Calculated properties

Task: estimate the r²SCAN result for an O atom (bonded to 1 Ga and 2 Zn; 3.83 Å from the defect) at an O vacancy (charge +2; the missing O was bonded to 2 Ga and 2 Zn; nearest metals Ga at 2.2 Å, Zn at 2.4 Å, Ga at 2.4 Å, Zn at 2.7 Å and Zn at 2.8 Å) in amorphous GaZnO_x (Ga/Zn = 2/1) (remark: such values missed their lab check; a learned potential made the glass).
Answer: quadrupole coupling C_Q of ¹⁷O 5.40 MHz and field-gradient asymmetry η 0.36

Q: What does r²SCAN give for an O atom (bonded to 3 In and 1 Zn; 3.94 Å from the defect) at interstitial H (charge +1; as a hydroxyl; nearest metals Zn at 2.5 Å, In at 2.6 Å, Zn at 2.7 Å, Ga at 2.9 Å and Zn at 2.9 Å) in amorphous In-Ga-Zn oxide (In:Ga:Zn = 2:1:1) (remark: such values missed their lab check; a learned potential made the glass; includes a lasting rearrangement of the glass; the sign means little, as η is near 1)?
A: The quadrupole coupling C_Q of ¹⁷O is -1.23 MHz and the field-gradient asymmetry η is 0.96.

Q: What does HSE06 on r2SCAN geometries give for an O atom (neighbours Ga at 1.83 Å (which has 4 O), Ga at 1.88 Å (4 O), In at 2.18 Å (6 O); 2.45 Å from the defect) at interstitial H (charge -1; as H on metal; nearest metals Ga at 1.5 Å, Ga at 2.6 Å, Ga at 2.9 Å, In at 2.9 Å and Ga at 3.0 Å) in amorphous In-Ga oxide (In:Ga = 1:1) (remark: such values missed their lab check; a learned potential made the glass; usually not the lowest form at this charge; includes a lasting rearrangement of the glass)?
A: The quadrupole coupling C_Q of ¹⁷O is 4.63 MHz and the field-gradient asymmetry η is 0.56.

Task: estimate the HSE06 on r2SCAN geometries result for an O atom (bonded to 1 In, 1 Ga and 1 Zn; 3.17 Å from the defect) at an O vacancy holding two H (charge 0; as two H on metals; the missing O was bonded to 2 In and 1 Ga; nearest metals In at 1.8 Å, Ga at 2.0 Å, In at 2.9 Å, Zn at 3.1 Å and In at 3.3 Å) in non-crystalline In–Ga–Zn oxide with [In]:[Ga]:[Zn] = 3:1:1 (remark: such values missed their lab check; a learned potential made the glass; includes a lasting rearrangement of the glass).
Answer: quadrupole coupling C_Q of ¹⁷O 5.06 MHz

Task: estimate the r²SCAN result for an O atom (bonded to 1 In and 2 Ga; to 2 In and 2 Ga without the defect; 3.22 Å from the defect) at interstitial H (charge -1; as a hydroxyl; nearest metals Ga at 2.4 Å, In at 2.8 Å, In at 3.0 Å, In at 3.2 Å and Ga at 3.2 Å) in amorphous In-Ga-Zn oxide (In:Ga:Zn = 3:2:1) (remark: such values missed their lab check; a learned potential made the glass; it may ionize in a larger cell; metals trap two of the electrons, and in HSE06 such forms are almost never as stable as charge +1; includes a lasting rearrangement of the glass).
Answer: quadrupole coupling C_Q of ¹⁷O 4.82 MHz and field-gradient asymmetry η 0.31

Task: estimate the r²SCAN result for an O atom (bonded to 4 Zn; to 5 Zn without the defect; 3.06 Å from the defect) at an O vacancy holding one H (charge +1; as H on metal; the missing O was bonded to 1 Ga and 3 Zn; nearest metals Zn at 1.7 Å, Zn at 2.1 Å, Ga at 2.7 Å, Zn at 2.7 Å and Ga at 3.5 Å) in amorphous In-Ga-Zn oxide (In:Ga:Zn = 1:3:6) (remark: such values missed their lab check; a learned potential made the glass; the sign means little, as η is near 1).
Answer: quadrupole coupling C_Q of ¹⁷O -2.62 MHz and field-gradient asymmetry η 0.91

Task: estimate the HSE06 on r2SCAN geometries result for an O atom (bonded to 3 Ga; 2.93 Å from the defect) at an O vacancy with one H 3.0 Å away (charge -1; as H on metal; the missing O was bonded to 3 Ga; the metals nearest to the vacant site are Ga at 1.0 Å, Ga at 1.8 Å, Ga at 2.5 Å, Ga at 3.0 Å and Ga at 3.2 Å) in amorphous Ga2O3 (remark: such values missed their lab check; a learned potential made the glass; metals trap two of the electrons; includes a lasting rearrangement of the glass).
Answer: quadrupole coupling C_Q of ¹⁷O 4.37 MHz

Task: estimate the LAK on r2SCAN geometries result for an O atom (bonded to 2 In and 1 Ga; 2.90 Å from the defect) at an O vacancy with one H 2.7 Å away (charge -1; as H on metal; the missing O was bonded to 1 In, 1 Ga and 1 Zn; the metals nearest to the vacant site are In at 1.3 Å, Ga at 1.6 Å, Zn at 2.7 Å, In at 3.1 Å and Ga at 3.4 Å) in non-crystalline InGaZnO4 formed by cooling at 270 kelvin per picosecond (remark: such values missed their lab check; a learned potential made the glass; metals trap two of the electrons, and in HSE06 such forms are almost never as stable as charge +1).
Answer: quadrupole coupling C_Q of ¹⁷O 4.08 MHz

Task: estimate the HSE06 on r2SCAN geometries result for an O atom (bonded to 1 In, 1 Ga and 2 Zn; 2.68 Å from the defect) at an O vacancy with one H 3.5 Å away (charge -1; as H on metal; the missing O was bonded to 1 In and 2 Ga; the metals nearest to the vacant site are In at 1.5 Å, Ga at 1.7 Å, In at 2.6 Å, Ga at 2.9 Å and Ga at 3.2 Å) in non-crystalline In–Ga–Zn oxide with [In]:[Ga]:[Zn] = 1:2:1 (remark: such values missed their lab check; a learned potential made the glass; metals trap two of the electrons, and in HSE06 such forms are almost never as stable as charge +1).
Answer: quadrupole coupling C_Q of ¹⁷O 2.55 MHz

Task: estimate the HSE06 on r2SCAN geometries result for an O atom (bonded to 3 In and 1 Ga; 3.68 Å from the defect) at an O vacancy holding two H (charge +2; as one H on metal and a hydroxyl; the missing O was bonded to 3 Ga; nearest metals Ga at 1.8 Å, Ga at 2.3 Å, Ga at 2.7 Å, Ga at 3.0 Å and Ga at 3.0 Å) in amorphous InGaO_x (In/Ga = 1/2) (remark: such values missed their lab check; a learned potential made the glass).
Answer: quadrupole coupling C_Q of ¹⁷O 1.97 MHz

Task: estimate the r²SCAN result for an O atom (bonded to 3 In and 1 Zn; 2.69 Å from the defect) at interstitial H (charge -1; as a hydroxyl; nearest metals In at 2.6 Å, In at 3.0 Å, In at 3.0 Å, In at 3.3 Å and In at 3.3 Å) in amorphous InZnO_x (In/Zn = 5/1) (remark: such values missed their lab check; a learned potential made the glass; the structure isn't a minimum in HSE06; it may ionize in a larger cell; metals trap two of the electrons, and in HSE06 such forms are almost never as stable as charge +1; includes a lasting rearrangement of the glass).
Answer: quadrupole coupling C_Q of ¹⁷O -2.09 MHz and field-gradient asymmetry η 0.74

Task: estimate the LAK on r2SCAN geometries result for an O atom (bonded to 4 In; 3.26 Å from the defect) at an O vacancy with one H 4.4 Å away (charge -1; as H on metal; the missing O was bonded to 2 In and 2 Zn; the metals nearest to the vacant site are In at 1.8 Å, In at 2.0 Å, Zn at 2.2 Å, Zn at 3.2 Å and In at 3.5 Å) in amorphous In-Zn oxide (In:Zn = 2:1) (remark: such values missed their lab check; a learned potential made the glass; the structure isn't a minimum in HSE06; it may ionize in a larger cell; metals trap two of the electrons, and in HSE06 such forms are almost never as stable as charge +1).
Answer: quadrupole coupling C_Q of ¹⁷O -2.28 MHz

Q: What does HSE06 on r2SCAN geometries give for an O atom (bonded to 2 Ga and 1 Zn; 2.79 Å from the defect) at an O vacancy (charge +2; the missing O was bonded to 2 In and 1 Ga; nearest metals In at 2.3 Å, In at 2.3 Å, Ga at 3.2 Å, Ga at 3.3 Å and Ga at 3.3 Å) in non-crystalline In–Ga–Zn oxide with [In]:[Ga]:[Zn] = 1:1:2 (remark: such values missed their lab check; a learned potential made the glass; includes a lasting rearrangement of the glass)?
A: The quadrupole coupling C_Q of ¹⁷O is 5.66 MHz.

Q: What does r²SCAN give for an O atom (bonded to 1 In, 1 Ga and 1 Zn; 3.28 Å from the defect) at an O vacancy (charge +2; the missing O was bonded to 1 In, 1 Ga and 2 Zn; nearest metals Ga at 1.9 Å, Zn at 2.3 Å, Zn at 2.3 Å, In at 2.8 Å and Zn at 3.4 Å) in amorphous In-Ga-Zn oxide (In:Ga:Zn = 1:3:2) (remark: such values missed their lab check; a learned potential made the glass)?
A: The quadrupole coupling C_Q of ¹⁷O is 5.08 MHz and the field-gradient asymmetry η is 0.34.

Q: What does LAK on r2SCAN geometries give for an O atom (bonded to 2 Ga and 1 Zn; 2.62 Å from the defect) at interstitial H (charge -1; as a hydroxyl; nearest metals Ga at 2.6 Å, Ga at 2.6 Å, Ga at 2.8 Å, Ga at 3.4 Å and Zn at 3.4 Å) in amorphous In-Ga-Zn oxide (In:Ga:Zn = 2:3:1) (remark: such values missed their lab check; a learned potential made the glass; it may ionize in a larger cell; metals trap two of the electrons, and in HSE06 such forms are almost never as stable as charge +1)?
A: The quadrupole coupling C_Q of ¹⁷O is 4.12 MHz.

Q: What does HSE06 on r2SCAN geometries give for an O atom (bonded to 3 Ga; 2.94 Å from the defect) at interstitial H (charge -1; as a hydroxyl; nearest metals Ga at 2.4 Å, Ga at 2.5 Å, Ga at 2.5 Å, Ga at 2.7 Å and Ga at 2.8 Å) in amorphous InGaO_x (In/Ga = 1/5) (remark: such values missed their lab check; a learned potential made the glass; metals trap two of the electrons, and in HSE06 such forms are almost never as stable as charge +1)?
A: The quadrupole coupling C_Q of ¹⁷O is 5.44 MHz.

Q: What does HSE06 on r2SCAN geometries give for an O atom (neighbours Ga at 1.82 Å (which has 4 O), Zn at 1.89 Å (3 O), Ga at 1.91 Å (4 O); 2.81 Å from the defect) at an O vacancy (charge 0; the missing O was bonded to 2 Ga and 1 Zn; nearest metals Zn at 1.4 Å, Ga at 1.7 Å, Ga at 3.0 Å, Ga at 3.1 Å and Ga at 3.4 Å) in amorphous GaZnO_x (Ga/Zn = 1/1) (remark: such values missed their lab check; a learned potential made the glass)?
A: The quadrupole coupling C_Q of ¹⁷O is 5.29 MHz and the field-gradient asymmetry η is 0.02.

Task: estimate the HSE06 on r2SCAN geometries result for an O atom (bonded to 3 In; 3.80 Å from the defect) at interstitial H (charge -1; as a hydroxyl; nearest metals In at 2.8 Å, In at 2.8 Å, In at 3.0 Å, In at 3.0 Å and In at 3.2 Å) in amorphous InGaO_x (In/Ga = 2/1) (remark: such values missed their lab check; a learned potential made the glass; metals trap two of the electrons, and in HSE06 such forms are almost never as stable as charge +1; includes a lasting rearrangement of the glass).
Answer: quadrupole coupling C_Q of ¹⁷O 4.63 MHz

Q: What does r2SCAN with semicore states give for an O atom (bonded to 3 Ga and 1 Zn at 1.85 to 2.04 Å) in amorphous Ga-Zn oxide (Ga:Zn = 5:1) (defect-free, quenched sample 4) (remark: such values missed their lab check; a learned potential made the glass; the sign means little, as η is near 1)?
A: The quadrupole coupling C_Q of ¹⁷O is -2.99 MHz.

Task: estimate the HSE06 on r2SCAN geometries result for an O atom (bonded to 2 In and 1 Ga; 2.21 Å from the defect) at an O vacancy holding two H (charge +2; as one H on metal and a hydroxyl; the missing O was bonded to 2 In and 2 Ga; nearest metals Ga at 1.8 Å, In at 2.4 Å, Ga at 2.4 Å, In at 2.4 Å and Ga at 3.4 Å) in amorphous InGaO_x (In/Ga = 3/1) (remark: such values missed their lab check; a learned potential made the glass).
Answer: quadrupole coupling C_Q of ¹⁷O 6.86 MHz

Task: estimate the LAK on r2SCAN geometries result for an O atom (bonded to 1 Ga and 3 Zn at 1.87 to 2.13 Å) in non-crystalline In–Ga–Zn oxide with [In]:[Ga]:[Zn] = 2:1:3 (defect-free, melt-quenched sample 5) (remark: such values missed their lab check; a learned potential made the glass).
Answer: quadrupole coupling C_Q of ¹⁷O -3.00 MHz

Q: What does HSE06 on r2SCAN geometries give for an O atom (bonded to 1 In, 1 Ga and 1 Zn; 2.98 Å from the defect) at an O vacancy holding one H (charge -1; as H on metal; the missing O was bonded to 1 In, 1 Ga and 1 Zn; nearest metals Ga at 1.5 Å, In at 1.8 Å, Zn at 2.3 Å, In at 3.4 Å and Ga at 3.6 Å) in non-crystalline In–Ga–Zn oxide with [In]:[Ga]:[Zn] = 1:4:1 (remark: such values missed their lab check; a learned potential made the glass; metals trap two of the electrons, and in HSE06 such forms are almost never as stable as charge +1)?
A: The quadrupole coupling C_Q of ¹⁷O is 5.08 MHz.

Q: What does HSE06 on r2SCAN geometries give for an O atom (bonded to 2 In and 2 Zn; 2.98 Å from the defect) at an O vacancy (charge +2; the missing O was bonded to 2 In and 2 Zn; nearest metals Zn at 2.2 Å, In at 2.5 Å, Zn at 2.6 Å, In at 2.6 Å and Zn at 3.3 Å) in amorphous InZnO_x (In/Zn = 1/2) (remark: such values missed their lab check; a learned potential made the glass)?
A: The quadrupole coupling C_Q of ¹⁷O is 2.77 MHz.

Task: estimate the r2SCAN with semicore states result for an O atom (bonded to 3 In at 2.07 to 2.13 Å) in non-crystalline In–Ga–Zn oxide with [In]:[Ga]:[Zn] = 4:1:1 (defect-free, melt-quenched sample 6) (remark: such values missed their lab check; a learned potential made the glass).
Answer: quadrupole coupling C_Q of ¹⁷O 4.93 MHz